Task: estimate the HSE06 hybrid DFT result for NaTlGa2Se4 (I422).
Answer: computed band-gap energy 2.78 eV

Task: estimate the HSE06 hybrid DFT result for Ba2ZnWO6 (P63mc).
Answer: computed band-gap energy 4.74 eV

Q: What does HSEsol give for PbCu2S2 (I4/mmm)?
A: The computed band-gap energy is 0.78 eV.

Task: estimate the HSE06 hybrid DFT result for α-FeF3.
Answer: computed band-gap energy 5.55 eV

Q: What does HSE06 hybrid DFT give for Lu2HgTe4 (Fd-3m)?
A: The computed band-gap energy is 0.00 eV.

Q: What does HSE06 hybrid DFT give for Rb2GeBr6 (P-3m1)?
A: The computed band-gap energy is 1.75 eV.

Task: estimate the HSE06 hybrid DFT result for CaTe2 (Pa-3).
Answer: computed band-gap energy 2.59 eV

Task: estimate the HSE06 hybrid DFT result for CsAu3O2 (P-3m1).
Answer: computed band-gap energy 3.05 eV

Task: estimate the HSE06 hybrid DFT result for PbThF6 (P-62c).
Answer: computed band-gap energy 6.32 eV

Task: estimate the HSE06 hybrid DFT result for ErBi2O4Br (P4/mmm) (remark: 4f levels left out).
Answer: computed band-gap energy 2.27 eV

Q: What does an optimally tuned hybrid with spin-orbit coupling give for CsAuTe (Pnma)?
A: The computed band-gap energy is 3.01 eV.

Q: What does HSE06 hybrid DFT give for BaCuVSe4 (I-4)?
A: The computed band-gap energy is 1.74 eV.

Q: What does r2SCAN+rVV10 give for PbBi6Te10 (R-3m)?
A: The computed band-gap energy is 0.68 eV.

Task: estimate the HSE06 hybrid DFT result for Pt2BeI (P4/nmm).
Answer: computed band-gap energy 0.00 eV

Q: What does HSE06 hybrid DFT give for CaSO4 (I-4)?
A: The computed band-gap energy is 6.61 eV.

Task: estimate the r2SCAN+D3 result for Br (Pm-3n).
Answer: computed band-gap energy 0.00 eV

Task: estimate the an optimally tuned hybrid result for berlinite (AlPO4).
Answer: computed band-gap energy 10.18 eV
When AlPO4 (phase not stated) is measured, the optical gap is 8.1 eV.

Q: What does DD-RSH-CAM with spin-orbit coupling give for LiBaYSe3 (P21/m)?
A: The computed band-gap energy is 2.64 eV.

Q: What does HSE06 hybrid DFT give for RbNa3Pt2C4 (P-3m1)?
A: The computed band-gap energy is 0.81 eV.

Task: estimate the r2SCAN meta-GGA result for Ca2CrSbO6 (P21/c).
Answer: computed band-gap energy 1.91 eV

Q: What does r2SCAN meta-GGA give for K4O(CO3) (C2/m)?
A: The computed band-gap energy is 1.85 eV.

Q: What does HSE06 hybrid DFT give for LiAuI2 (P-42m)?
A: The computed band-gap energy is 2.35 eV.

Q: What does r2SCAN0 give for cubic perovskite RbCaF3?
A: The computed band-gap energy is 9.99 eV.
Experimentally, RbCaF3 (Pm-3m) has a band gap of 10.8 eV (perovskite, impurity luminescence excitation spectrum).

Q: What does r2SCAN meta-GGA give for LaLu2BiO6 (Pmc21)?
A: The computed band-gap energy is 3.74 eV.

Q: What does HSE06 hybrid DFT give for Lu2Si3O9 (P-62m)?
A: The computed band-gap energy is 5.99 eV.

Q: What does GW (G₀W₀@r2SCAN) give for CsAlTiO4 (F-43m) (start: r²SCAN)?
A: The computed band-gap energy is 6.88 eV.

Task: estimate the HSE06 hybrid DFT result for BaTa2O6 (P4/mmm).
Answer: computed band-gap energy 3.66 eV
Measurements on BaTa2O6 (orthorhombic) find a band gap of 4.1 eV.

Task: estimate the HSE06 hybrid DFT result for Li3Ca2Cu2As3 (P63/mmc).
Answer: computed band-gap energy 0.51 eV

Task: estimate the HSE06 hybrid DFT result for LuYCl6 (Cc).
Answer: computed band-gap energy 6.10 eV

Q: What does HSE06 with spin-orbit coupling give for Cs2AuSb (Cmcm)?
A: The computed band-gap energy is 1.67 eV.

Task: estimate the HSE06 hybrid DFT result for SnO (Pca21).
Answer: computed band-gap energy 2.35 eV
Experimentally, SnO (P4/nmm) has a band gap of 0.7 eV (indirect, optical absorption).

Q: What does HSE06 hybrid DFT give for SrGe2 (Pnma)?
A: The computed band-gap energy is 0.72 eV.